isolated Co atom adsorbed on Mo(110) covered by two pseudomorphic Ag overlayers | r2SCAN+rVV10 (remark: not checked against measurements; a lower site may have been missed; a lower route may have been missed; probably depends on the cell's size; the added element's arrangement is assumed) | adatom migration barrier for hopping in the most favorable direction: 0.331 eV
a single Pt adatom on Rh(110) | PBEsol (remark: the same calculation in r2SCAN+rVV10 missed its lab check on barriers) | adatom migration barrier for hopping in the most favorable direction: 0.819 eV | adatom migration barrier for hopping in the second most favorable direction: 1.670 eV | adatom–substrate atom exchange barrier: 0.968 eV
Ag/Ir(111) (single adatom, 1.5% biaxial tensile strain) | PBEsol (remark: not checked against measurements) | adatom migration barrier for hopping in the most favorable direction: 0.125 eV
a single Mg adatom on W(110) | r2SCAN+rVV10 (remark: this method missed its lab check on barriers) | adatom migration barrier for hopping in the most favorable direction: 0.250 eV
single Zn adatom on the Cu(110) surface | PBEsol (remark: the same calculation in r2SCAN+rVV10 missed its lab check on barriers) | adatom migration barrier for hopping in the most favorable direction: 0.260 eV | adatom migration barrier for hopping in the second most favorable direction: 0.787 eV | adatom–substrate atom exchange barrier: 0.318 eV
a single Mg adatom on TiN(111), with a full layer of O in the places of the next N | rev-vdW-DF2 (remark: the same calculation in r2SCAN+rVV10 missed its lab check on barriers; an idealized termination) | adatom migration barrier for hopping in the most favorable direction: 0.611 eV
single Nb atom adsorbed on clean MgO(100) | r2SCAN+rVV10 (remark: this method missed its lab check on barriers) | adatom migration barrier for hopping in the most favorable direction: 0.552 eV
a single Si adatom on Ni(100) | r2SCAN+rVV10 (remark: this method missed its lab check on barriers) | adatom migration barrier for hopping in the most favorable direction: 1.034 eV | adatom–substrate atom exchange barrier: 0.918 eV
W/Ti(0001) (single adatom, 1.5% biaxial tensile strain) | PBEsol (remark: not checked against measurements; functionals disagree on its spin) | adatom migration barrier for hopping in the most favorable direction: 0.163 eV | adatom–substrate atom exchange barrier: 0.363 eV
a single Zn adatom on diamond(111), with one H on each top C atom | HSE06//r2SCAN+rVV10 (remark: the same calculation in r2SCAN+rVV10 missed its lab check on barriers; a barrier under about 0.01 eV isn't resolved) | adatom migration barrier for hopping in the most favorable direction: 0.002 eV
Pt/Ta(110) (single adatom, 1.5% biaxial compression) | PBEsol (remark: not checked against measurements) | adatom migration barrier for hopping in the most favorable direction: 0.649 eV
single Mo atom adsorbed on a two-monolayer pseudomorphic Mo film on Ru(0001) | r2SCAN+rVV10 (remark: not checked against measurements; the search for paths was incomplete; a lower route may have been missed; the adatom is partly embedded, or the surface buckles under it; probably depends on the cell's size; the added element's arrangement is assumed) | adatom migration barrier for hopping in the most favorable direction: 0.430 eV
isolated W adatom on Al(111) with 25% Ta in the top layer | r2SCAN+rVV10 (remark: not checked against measurements; the adatom is metastable, as it's lower once it enters or rearranges the surface; the added element's arrangement is assumed) | adatom migration barrier for hopping in the most favorable direction: 0.900 eV | adatom–substrate atom exchange barrier: 1.041 eV
single C adatom supported on a WS₂ monolayer sheet | HSE06//r2SCAN+rVV10 (remark: the same calculation in r2SCAN+rVV10 missed its lab check on barriers; assumes that the spin changes freely along the path) | adatom migration barrier for hopping in the most favorable direction: 0.788 eV
Al/Ag(111) (single adatom, 1.5% biaxial compression) | r2SCAN+rVV10 (remark: not checked against measurements) | adatom migration barrier for hopping in the most favorable direction: 0.062 eV